Simulation summary

We ran r²SCAN on a Zn atom (bonded to 5 O; 3.99 Å from the defect) at an O vacancy (charge 0; the missing O was bonded to 1 In, 1 Ga and 1 Zn; nearest metals Ga at 1.5 Å, Zn at 1.8 Å, In at 1.8 Å, In at 3.4 Å and Zn at 3.4 Å) in a-InGaZnO$_4$ (cooling rate 3 K/ps) (remark: not checked against measurements; a learned potential made the glass; with the core hole its sign may differ) and found that its initial-state Zn 1s binding energy relative to the average for zinc in the defect-free film is -0.48 eV and its defect-induced initial-state shift in the Zn 1s binding energy of the same atom is 0.14 eV.